DFT results

| compound | symmetry | case | theory | surface formation energy [J m-2] |
|---|---|---|---|---|
| Sr₂PdO₃ (001) surface | Immm | film thickness 6.4 Å | GGA-PBEsol | 0.7 |